{"formula": "baddeleyite-type HfO₂", "case": "defect pair of a Hf vacancy and a W substitutional on Hf, charge -3, spin 1/2, about C1 symmetry, nucleus: Hf with 7 O at 2.06 to 2.25 Å, 3.48 Å from the atom with the most spin", "xc": "HSE06 hybrid DFT", "remark": "hardly checked against measurements for such a metal; the isotropic part lacks core polarization", "isotropic ¹⁷⁷Hf hyperfine coupling a [MHz]": 8.97, "axial ¹⁷⁷Hf hyperfine coupling b (A∥ = a + 2b) [MHz]": -0.20}